DFT results

[ωB97M-V//ωB97X-D3(BJ)] gas-phase proton-transfer reaction SiClF2CH3 + HF → SiClF3 + CH4: Eckart tunneling factor at the highest transition state (100 °C) = 2, Eckart tunneling factor at the highest transition state (200 °C) = 1.5, Eckart tunneling factor at the highest transition state (300 °C) = 1.3, Eckart tunneling factor at the highest transition state (400 °C) = 1.2
[ωB97M-V//ωB97X-D3(BJ)] gas-phase oxidative addition Ir(EtCp)(CO) + CH4 → IrH(EtCp)(CH3)(CO): Eckart tunneling factor at the highest transition state (100 °C, triplet path) = 1.8, Eckart tunneling factor at the highest transition state (200 °C, triplet path) = 1.4, Eckart tunneling factor at the highest transition state (300 °C, triplet path) = 1.3, Eckart tunneling factor at the highest transition state (400 °C, triplet path) = 1.2
[ωB97M-V//ωB97X-D3(BJ)] formation of Ga(N(CH3)2)(C2H5)2 and SiH3CH2CH3 from Ga(C2H5)3 and SiH3N(CH3)2 by gas-phase ligand exchange: Eckart tunneling factor at the highest transition state (100 °C) = 1, Eckart tunneling factor at the highest transition state (200 °C) = 1, Eckart tunneling factor at the highest transition state (300 °C) = 1, Eckart tunneling factor at the highest transition state (400 °C) = 1
[ωB97M-V//ωB97X-D3(BJ)] gas-phase protolysis Ti(N(CH3)2)2Cl2 + HI → Ti(N(CH3)2)2ClI + HCl: Eckart tunneling factor at the highest transition state (100 °C) = 1.1, Eckart tunneling factor at the highest transition state (200 °C) = 1, Eckart tunneling factor at the highest transition state (300 °C) = 1, Eckart tunneling factor at the highest transition state (400 °C) = 1
[ωB97M-V//ωB97X-D3(BJ)] gas-phase proton-transfer reaction RuCl4 + N2H4 → Ru(NH2NH)Cl3 + HCl: Eckart tunneling factor at the highest transition state (100 °C, triplet path) = 1, Eckart tunneling factor at the highest transition state (200 °C, triplet path) = 1, Eckart tunneling factor at the highest transition state (300 °C, triplet path) = 1, Eckart tunneling factor at the highest transition state (400 °C, triplet path) = 1
[ωB97M-V//ωB97X-D3(BJ)] gas-phase proton-transfer reaction NbCl4I + HI → NbCl3I2 + HCl: Eckart tunneling factor at the highest transition state (100 °C) = 1.3, Eckart tunneling factor at the highest transition state (200 °C) = 1.2, Eckart tunneling factor at the highest transition state (300 °C) = 1.1, Eckart tunneling factor at the highest transition state (400 °C) = 1.1
[ωB97M-V//ωB97X-D3(BJ)] gas-phase proton-transfer reaction Pt(CH3)2(CO)2 + CH3OH → Pt(CH3O)(CH3)(CO)2 + CH4: Eckart tunneling factor at the highest transition state (100 °C) = 5.7, Eckart tunneling factor at the highest transition state (200 °C) = 2.6, Eckart tunneling factor at the highest transition state (300 °C) = 1.8, Eckart tunneling factor at the highest transition state (400 °C) = 1.5
[ωB97M-V//ωB97X-D3(BJ)] gas-phase abstraction Ti(N(CH3)2)2Cl2 + SiH3 → Ti(N(CH3)2)2Cl + SiH3Cl: Eckart tunneling factor at the highest transition state (100 °C) = 1, Eckart tunneling factor at the highest transition state (200 °C) = 1, Eckart tunneling factor at the highest transition state (300 °C) = 1, Eckart tunneling factor at the highest transition state (400 °C) = 1
[ωB97M-V//ωB97X-D3(BJ)] MoBr4 + SiH2I2 → MoBr3I + SiH2BrI (gas-phase ligand exchange): Eckart tunneling factor at the highest transition state (100 °C) = 1, Eckart tunneling factor at the highest transition state (200 °C) = 1, Eckart tunneling factor at the highest transition state (300 °C) = 1, Eckart tunneling factor at the highest transition state (400 °C) = 1
[ωB97M-V//ωB97X-D3(BJ)] the gas-phase protolysis TiF4 + PH3 → Ti(PH2)F3 + HF: Eckart tunneling factor at the highest transition state (100 °C) = 1.5, Eckart tunneling factor at the highest transition state (200 °C) = 1.3, Eckart tunneling factor at the highest transition state (300 °C) = 1.2, Eckart tunneling factor at the highest transition state (400 °C) = 1.1
[ωB97M-V//ωB97X-D3(BJ)] gas-phase protolysis Rh(MeCp)(chd) + HI → Rh(chd)I + MeCpH, MeCpH: 1-methylcyclopentadiene, chd: 1,3-cyclohexadiene: Eckart tunneling factor at the highest transition state (100 °C) = 1, Eckart tunneling factor at the highest transition state (200 °C) = 1, Eckart tunneling factor at the highest transition state (300 °C) = 1, Eckart tunneling factor at the highest transition state (400 °C) = 1
[ωB97M-V//ωB97X-D3(BJ)] RhCl3 + SiH2Cl2 → RhHCl2 + SiHCl3 (gas-phase ligand exchange): Eckart tunneling factor at the highest transition state (100 °C, singlet path) = 1, Eckart tunneling factor at the highest transition state (200 °C, singlet path) = 1, Eckart tunneling factor at the highest transition state (300 °C, singlet path) = 1, Eckart tunneling factor at the highest transition state (400 °C, singlet path) = 1
[ωB97M-V//ωB97X-D3(BJ)] gas-phase proton-transfer reaction ZrCl2F2 + HF → ZrClF3 + HCl: Eckart tunneling factor at the highest transition state (100 °C) = 1, Eckart tunneling factor at the highest transition state (200 °C) = 1, Eckart tunneling factor at the highest transition state (300 °C) = 1, Eckart tunneling factor at the highest transition state (400 °C) = 1
[ωB97M-V//ωB97X-D3(BJ) (ωB97X-V for some structures)] Ru(C6H6) + CH4 → RuH(C6H6)(CH3) (gas phase, oxidative addition) (remark: spin-contaminated): Eckart tunneling factor at the highest transition state (100 °C, singlet path) = 1.5, Eckart tunneling factor at the highest transition state (200 °C, singlet path) = 1.3, Eckart tunneling factor at the highest transition state (300 °C, singlet path) = 1.2, Eckart tunneling factor at the highest transition state (400 °C, singlet path) = 1.1
[ωB97M-V//ωB97X-D3(BJ)] ReF6 + SiCl4 → ReClF5 + SiCl3F (gas-phase ligand exchange): Eckart tunneling factor at the highest transition state (100 °C) = 1, Eckart tunneling factor at the highest transition state (200 °C) = 1, Eckart tunneling factor at the highest transition state (300 °C) = 1, Eckart tunneling factor at the highest transition state (400 °C) = 1
[ωB97M-V//ωB97X-D3(BJ)] the gas-phase ligand exchange TiH3F + SiH4 → TiH4 + SiH3F: Eckart tunneling factor at the highest transition state (100 °C) = 1, Eckart tunneling factor at the highest transition state (200 °C) = 1, Eckart tunneling factor at the highest transition state (300 °C) = 1, Eckart tunneling factor at the highest transition state (400 °C) = 1